DFT results

In5AlSb6 in P3m1, No. 156, neutral vacant antimony site (site 2 of 6), 36-atom supercell, elemental reference states by PBEsol (remark: doubtful) => formation energy 2.06 eV
dititanium carbide (Ti2C), (100)-oriented slab, thickness ~10 Å, Cr replacing the outermost Ti atoms by r²SCAN => density of states within about 0.2 eV of the Fermi level 0.599 states/eV per atom, spin polarisation near the Fermi level 27.03 %, largest spin moment on one atom 3.037 μB